Simulation summary

Crystal	Symmetry	Case	Functional	Surface energy [J/m2]
C49 hafnium disilicide(131) surface	-	-	r²SCAN	1.6
AgMg2GaTe4(001) surface	I-42m	-	r²SCAN	0.4
sodium octahydridotriborate(210) surface	Pmn21	-	r²SCAN+rVV10	0.2
Ga3AsTe2Se(310) surface	Cm	-	r²SCAN+rVV10	0.6
C49 titanium disilicide(010) surface	-	-	r²SCAN	1.8
La2InN(130) surface	Cmcm	-	r²SCAN	0.8
chalcopyrite ZnSiAs2	I-42d	(100) surface	r²SCAN+rVV10	1.1
Sc2Ti2O7(021) surface	C2/m	-	r²SCAN	1.1